Simulation summary

We ran r2SCANh on Cs4BaSr3Bi4 (I-42m) (+0.8% biaxial strain in the (001) plane) and found that its calculated band gap is 1.43 eV.
We ran r²SCAN on Ga2BP3 (Imm2) and found that its calculated band gap is 1.05 eV.
When Mg4SeTe3 (Pm) is calculated with HSE06, the calculated band gap is 2.91 eV.
We ran vdW-DF2 on TiNbRu3Ga (Amm2) and found that its calculated band gap is 0.00 eV.